Simulation summary

crystal, system, theory, remark, result
O vacancy with 2 H atoms added near the interface between amorphous Al₂O₃ and β-Ga₂O₃(2̄01), "β-Ga₂O₃, d = 3.3 Å from interface 1", DFT (r2SCAN), one site in one model; one charge is only metastable; includes a wider rearrangement of the stack; its depth differs with its charge; the same calculation in HSE06 missed its lab check, (+2/+1) trap energy level above the β-Ga₂O₃ valence band (ET − EV) 4.33 eV; (+2/0) trap energy level above the β-Ga₂O₃ valence band (ET − EV) 3.04 eV
N-decorated V_O near the interface between amorphous SiO₂ and the (2̄01) face of β-Ga₂O₃, "β-Ga₂O₃, d = 1.0 Å from interface 1", hybrid DFT (HSE06), one site in one model; a metastable level; this method missed its lab check, (0/-1) trap energy level above the β-Ga₂O₃ valence band (ET − EV) 1.65 eV